Calculated properties

- sodium tetrafluoroaluminate (Cmcm, #63): r2SCAN+SOC valence-band spin-splitting energy 0.00 meV, valence-band spin-splitting coefficient α 0.00 eV Å, spin splitting of the conduction band 0.00 meV, conduction-band spin-splitting coefficient α 0.00 eV Å